{"formula": "Al3Sc", "sg": "Pm-3m", "case": "L1₂ structure, shear on (001) along [100], all other stresses relaxed", "xc": "r2SCAN", "strain energy at 21% shear strain [meV/atom]": 143.1}